At the HSE06 level, TlAgSnFCl5 (Imm2, #44) (remark: doubtful: it includes the strain energy of another functional's geometry) shows a ΔE_mix vs. I4mm Tl2SnFCl5 and I4mm Ag2SnFCl5 of 5.199 meV per atom.